First-principles data

TiN(111), with a full layer of O in the places of the next N, and H on one O in three, C atom (bonded to 3 F and C; one of 2 alike) of intact adsorbed hexafluoroacetylacetone (enol), coverage 1.08 per nm²; PBEsol ΔSCF on r²SCAN+rVV10 geometries (remark: its lab check passed, but had no case like this; an idealized termination; a bond of the surface opens); core-level C 1s binding energy (from the Fermi level, calibrated to one measured line) 291.62 eV
SnNbS2 [P63/mmc], r2SCAN structure; r²SCAN+SOC + Boltzmann transport with a constant relaxation time (remark: the same calculation in r2SCAN missed its lab check on Hall coefficients for a constant mean free path; the mean Hall coefficient's sign depends on the scattering that is assumed; so anisotropic that a polycrystal's value can lie far from the mean); ordinary weak-field Hall coefficient at 295 K (negative if electron-like) (field along a) 2.60 ×10⁻¹⁰ m³/C; ordinary weak-field Hall coefficient at 295 K (negative if electron-like) (field along c) -0.322 ×10⁻¹⁰ m³/C; ordinary weak-field Hall coefficient at 295 K (negative if electron-like) (averaged over directions) 1.62 ×10⁻¹⁰ m³/C
amorphous Al2O3 with 7.2 OH per nm², carrying the product of O-H* + Mo(NtBu)2(NMe2)2 → O-Mo(NtBu)2(NMe2)* + HNMe2, H2 adsorbed, 2.22 nm² cell; transition-state theory on optB88-vdW//r²SCAN+rVV10 (remark: not checked against measurements; one patch of a glass that a learned potential made; the precursor's own reaction is doubtful; the slab has a lower form); log10 of the rate constant of molecular desorption in s⁻¹ (150 °C) 12.9; log10 of the rate constant of molecular desorption in s⁻¹ (250 °C) 13.0; log10 of the rate constant of molecular desorption in s⁻¹ (350 °C) 13.0; log10 of the rate constant of molecular desorption in s⁻¹ (450 °C) 12.9
amorphous indium gallium zinc oxide with an atomic ratio of In:Ga:Zn = 1:3:6, Zn atom (bonded to 4 O; 3.87 Å from the defect) at an O vacancy (charge 0; the missing O was bonded to 1 In, 2 Ga and 1 Zn; nearest metals Ga at 1.7 Å, Ga at 1.7 Å, Zn at 1.8 Å, In at 2.7 Å and Ga at 3.2 Å); r2SCAN (remark: such values missed their lab check; a learned potential made the glass); quadrupole coupling C_Q of ⁶⁷Zn 22.9 MHz; field-gradient asymmetry η 0.57
an extra Ta atom in amorphous WN, relaxed from the largest voids, mean over sites; r2SCAN (remark: not checked against measurements; a learned potential made the glass); solution energy (against bulk Ta) -1.13 eV
pristine Pt(111), reaction HfCp2Me2 → C12H15Hf* + H* (by C-H scission; HfCp2Me2 = bis(cyclopentadienyl)dimethylhafnium), 1.07 nm² cell; rev-vdW-DF2//r²SCAN+rVV10 (remark: not checked against measurements; its electronic state is in doubt); reaction energy (from the separated reactants to the adsorbed products) -2.04 eV
gaseous InF2(OH)⁺, doublet, cation of: difluoro(hydroxo)indium; ωB97X-D3(BJ); zero-point energy 0.395 eV; lowest harmonic wavenumber 72 cm-1; highest harmonic wavenumber 3637 cm-1
Si in the symmetric tilt Σ3(111)/[1-10] GB of fcc Cu, one solute atom per 0.66 nm²; PBEsol (remark: only its sign in r2SCAN was checked against measurements); Rice-Wang change in the work of separation per solute atom (negative if embrittling) (solute at its most stable site on either fracture surface) -0.38 eV